{"formula": "Te2I", "sg": "C2/m", "case": "+4.5% shear strain between [001] and [010]", "xc": "rev-vdW-DF2", "energy relative to the unstrained cell [meV/atom]": 3.232, "shear stress [GPa]": 0.602}
{"formula": "NbCu3Al", "sg": "Cmcm", "case": "-1.5% uniaxial strain along [001]", "xc": "HSE12", "theoretical band gap [eV]": 0.00}
{"formula": "cobalt nickel germanide (Co2NiGe)", "sg": "P4/mmm", "xc": "DFT-LDA", "remark": "doubtful: it relaxed to a cell whose proportions differ from the given one's by over 8%", "volume [Å³ per atom]": 10.5}
{"formula": "NiCuSr2O3Se", "sg": "P4/nmm", "xc": "DFT-LDA", "net moment [μB per atom]": 0.13}
{"formula": "ordered Ge1.25Si1.75C", "sg": "Pm", "case": "+1% uniaxial strain along [001]", "xc": "r2SCAN meta-GGA", "volume [Å³ per atom]": 15.7}
{"formula": "Fe6BGe2", "sg": "P-62m", "xc": "AM05", "net moment [μB per atom]": 1.40}
{"formula": "Fe-Co-Pt-Ni compound FeCo3Pt2Ni2", "sg": "P-4m2", "case": "at 4 GPa", "xc": "DFT-LDA", "net moment [μB per atom]": 1.21}
{"formula": "Ru-Rh-Ga compound RuRh2Ga3", "sg": "P4/mmm", "xc": "optPBE-vdW", "density of states within about 0.2 eV of the Fermi level [states/eV per atom]": 0.329}